According to PBEsol+DMFT, CoNiP$_4$W$_2$ [#164] (pressurized to 3 GPa) has a maximum dynamically screened moment of a d shell in the paramagnetic state of 0.060 μ_B, a max. instantaneous d moment of 1.303 μ_B and a mass enhancement m*/m of 1.113.

According to PET-OMAD-S (machine-learned potential), Cd6SSe2Te3 [Pm] has a Hill-averaged shear modulus G$_H$ of 14.14 GPa, a Young's modulus E in the Hill approximation of 38.46 GPa, a Hill-averaged Poisson ratio of 0.360, a polycrystalline longitudinal sound velocity of 3.373 km/s, a polycrystalline shear wave velocity of 1.578 km/s and a Debye temperature from elastic constants of 169.5 K.

At the r2SCAN-L level, Ba$_4$O$_8$RuTi [#65] shows a highest spin magnetic moment among all atomic sites of 1.360 μ_B.

At the DFT (LDA) level, ordered GaP$_{0.6}$As$_{0.4}$ [#5] (-1% (010) biaxial strain) shows a reciprocal of the direction-averaged inverse hole effective mass of 0.158 m₀.

According to HISS, Rb$_2$Si$_3$Te$_5$ [#12] has a volume per atom of 34.9 Å^3/atom.

At the DFT-PBEsol level, Zn2PN3 [Cmc21] shows a formation energy per atom of -0.48 eV atom⁻¹.

At the DFT-r2SCAN level, Pt$_3$Rh$_4$ [#44] (remark: doubtful: it includes the strain energy of another functional's geometry) shows a formation energy per atom of -0.01 eV atom⁻¹.

At the HISS level, C$_{10}$H$_{10}$F$_4$N$_2$Pt [#12] shows a theoretical energy gap of 2.54 eV.

According to r2SCAN+D3(BJ), Mo$_3$PtS$_7$Te [#6] has a lattice parameter a of 5.650 angstrom, a b of 3.316 angstrom, a unit-cell edge length c of 12.75 angstrom, a ρ of 5.838 g/cm3, a nearest-neighbor distance averaged over all atoms of 2.402 angstrom and a ∠(a, c) of the conventional cell of 95.89 °.

At the PET-OMat-S (machine-learned potential) level, AlC$_2$GeW$_4$ [#187] shows a bulk modulus of 206 GPa.

According to AM05, β-BMo (remark: doubtful: the k-mesh, or the interpolation on it, may be too coarse) has an electronic density of states near the Fermi level (within about 0.2 eV) of 0.461 states/eV per atom and an avg. Fermi velocity v$_F$ of 5.651 10⁵ m/s.

According to rigid-ion Morse (force field), Ba$_2$GeO$_6$Sn [#123] has a bulk modulus of 167 GPa.